First-principles data

1. B₂NP in I4̄2d: GFN1-xTB (tight binding) incompressibility 243 GPa